DFT results

compound; symmetry; case; functional; remark; typical distance from Au to the nearest Au [Å]; typical distance from Au to the nearest Al [Å]; typical distance from Al to the nearest Al [Å]
AuAl2; Fm-3m; randomly placed Au vacancies, 5.8 per 100 lattice sites, or 17% of the Au sites; PBEsol; many defects may have changed form on relaxing; 4.09; 2.56; 2.83